Formula & Symmetry & Method & Reflectance at 589 nm [%] & Refractive index at 589 nm & Extinction coefficient at 589 nm & Refractive index at 193 nm & Extinction coefficient at 193 nm \\
\hline
TiVCr2N4 & Pmmm & r²SCAN & 39.94 & 2.147 & 2.096 & 2.180 & 1.788 \\